First-principles data

[r2SCAN] low-density amorphous InGaZnO4 (5.53 g/cm³), O atom (bonded to 1 Ga and 3 Zn; 3.55 Å from the defect) at interstitial H (charge +1; as a hydroxyl; nearest metals Zn at 2.4 Å, Ga at 2.7 Å, Zn at 2.8 Å, Ga at 2.8 Å and Zn at 2.9 Å) (remark: not checked against measurements; a learned potential made the glass; without the cell's charged background, about 0.2 eV higher per unit of positive charge; with the core hole its sign may differ): initial-state ΔBE(O 1s) vs. the O mean in the defect-free film = 0.38 eV, change in the atom's initial-state O 1s binding energy on introducing the defect = 0.43 eV
[HSE06 on r2SCAN+rVV10 geometries] phosphorus- and nitrogen-doped TiO2 of the α-PbO2 type (1 P in place of titanium and 1 N in place of oxygen in 16 formula units), most favorable arrangement found, P1 symmetry, no external stress (remark: not checked against measurements; the α-PbO2-type cell's phonons weren't tested): calculated band gap = 3.59 eV